Calculated properties

Task: estimate the r²SCAN result for hexagonal PtTi6Te2(10-10) [P-62m] (12.5 Å film).
Answer: calculated band gap 0.0 eV

Task: estimate the GGA-PBEsol result for Sr2SnO2S2 [C2/m].
Answer: calculated band gap 2.3 eV

Task: estimate the GGA-PBEsol result for InScTl2Se4 [P2/m].
Answer: calculated band gap 0.0 eV

Q: What does LDA give for a sheet of AgS2 [Fmmm] (1 layer)?
A: The calculated band gap is 0.5 eV.

Q: What does r²SCAN give for hexagonal CdO(0001) [P6_3/m] (5.6 Å film)?
A: The calculated band gap is 1.4 eV.
In the lab, CdO (Fm-3m) shows an optical gap of 2.3 eV (undoped).

Q: What does HSE give for tetragonal CuCo2Nb3 [P4/mmm]?
A: The calculated band gap is 0.0 eV.

Task: estimate the r²SCAN+rVV10 result for trigonal ZnBeTe2 [P3m1].
Answer: calculated band gap 2.1 eV

Q: What does HSE12s give for the (110) surface of TiNi4 [I4/m] (4.0 Å film)?
A: The calculated band gap is 0.0 eV.

Task: estimate the HSEsol+SOC result for the (110) surface of Ge2STe [P21/m] (6.6 Å film).
Answer: calculated band gap 1.6 eV

Task: estimate the HSE12 result for trigonal MnSrTeO6(11-20) [P312] (10.2 Å film).
Answer: calculated band gap 3.6 eV

Task: estimate the GGA-PBEsol result for tetragonal CoIr8(100) [I4/mmm] (8.0 Å film).
Answer: calculated band gap 0.0 eV

Task: estimate the r²SCAN+rVV10 result for the (110) surface of RuNi4Al5 [P4/mmm] (4.1 Å film).
Answer: calculated band gap 0.0 eV

Q: What does WC give for monoclinic Hg3ZnCu2B2Se8 [C2]?
A: The calculated band gap is 0.0 eV.

Q: What does LDA give for monoclinic SnZnY2(001) [P2_1/m] (7.9 Å film)?
A: The calculated band gap is 0.0 eV.

Task: estimate the DD-r²SCANH result for tetragonal Ga2SiTe [I-42d].
Answer: calculated band gap 1.4 eV

Task: estimate the LDA result for monoclinic CdGePAs(010) [Cc] (12.4 Å film).
Answer: calculated band gap 0.8 eV

Task: estimate the rVV10 result for a sheet of In3Ga3S2Te4 [Cm] (2 layers).
Answer: calculated band gap 0.9 eV

Q: What does GAM give for a film, in (110) orientation, of Pt2Nb (about 10 Å thick, with Hf for the outermost Nb)?
A: The calculated band gap is 0.0 eV.

Q: What does LAK give for the (100) surface of Mg2ZnN2 [I4/mmm] (9.4 Å film)?
A: The calculated band gap is 0.0 eV.

Task: estimate the HSE result for tetragonal Sn3GaSc2(001) [I4_1/amd] (22.6 Å film).
Answer: calculated band gap 0.0 eV

Q: What does HSE give for the (101) surface of Nb5Te4 [I4/m] (6.8 Å film)?
A: The calculated band gap is 0.0 eV.

Q: What does HISS give for SmCuSb2 [P4/nmm]?
A: The calculated band gap is 0.0 eV.

Q: What does HSE give for rhombohedral BiHg3AgO6 [R-3c]?
A: The calculated band gap is 1.3 eV.

Task: estimate the PBEsol+DMFT result for K2PdS2 [Cmc21].
Answer: calculated band gap 1.2 eV